r²SCAN gives Mg2Bi (I4/mmm) a B_0 of 43 GPa. r²SCAN predicts that Sr2Ir4Ga3Sn (P-4m2) has a B_0 of 120 GPa. r²SCAN gives Sr2Ir2Al (Immm) a B_0 of 85 GPa. r²SCAN gives YNi2Ga3 (P6/mmm) a B_0 of 127 GPa. r²SCAN predicts that Sc4Rh2In5 (P2/m) has a B_0 of 79 GPa. r²SCAN predicts that YPt5Ga2 (Immm) has a B_0 of 178 GPa. r²SCAN gives Zr3PtAl3 (Cmcm) a B_0 of 129 GPa. r²SCAN predicts that SrPdSn3 (I4mm) has a B_0 of 64 GPa. r²SCAN gives Mg2MnPt9 (P4/mmm) a B_0 of 212 GPa. r2SCAN+U predicts that MnV5(PO4)6 (P1) has a B_0 of 130 GPa. r²SCAN gives CuBSeS (Cc) a B_0 of 109 GPa. r2SCAN+rVV10 predicts that Ba2CaSb2 (P2_1/c) has a B_0 of 29 GPa. r²SCAN gives YMg8Zn4 (I4/mmm) a B_0 of 54 GPa. r²SCAN predicts that Ag2GaSe2S (Cc) has a B_0 of 59 GPa. r²SCAN predicts that Ti6Sn2N (P-3m1) has a B_0 of 131 GPa. r2SCAN+rVV10 gives CaGa2Te4 (I-4) a B_0 of 24 GPa. r2SCAN+rVV10 predicts that BaLaMn2Se5 (P4/mmm) has a B_0 of 53 GPa. r2SCAN+rVV10 gives orthorhombic CsAgCl2 a B_0 of 26 GPa. r2SCAN+U gives Na4Ni7(PO4)6 (Cm) a B_0 of 88 GPa. r2SCAN+rVV10 predicts that Pt2SbTe (R3m) has a B_0 of 73 GPa. r2SCAN+rVV10 predicts that La4N2Te2Se (C2/m) has a B_0 of 53 GPa. r²SCAN gives Ti2In2N (R-3m) a B_0 of 114 GPa. r2SCAN+rVV10 predicts that Ba2In5P5 (Pnma) has a B_0 of 53 GPa. r²SCAN predicts that La2TiPt4Ge3 (P-4m2) has a B_0 of 134 GPa. r²SCAN gives Cu2NiSnSe4 (C2) a B_0 of 64 GPa. r2SCAN+U+rVV10 gives VO2Te (C2/m) a B_0 of 60 GPa. r²SCAN predicts that YCu4Al8Si (I4/mmm) has a B_0 of 108 GPa. r²SCAN predicts that LaY2Cu2Al7 (R-3m) has a B_0 of 92 GPa. r²SCAN predicts that Ca5MgIn6 (Immm) has a B_0 of 39 GPa. r²SCAN predicts that Sr2Pd4CuAs3 (P-4m2) has a B_0 of 97 GPa. r²SCAN gives Zr4CP2N (P-3m1) a B_0 of 184 GPa. r2SCAN+rVV10 predicts that Na3InCl6 (P-31c) has a B_0 of 23 GPa.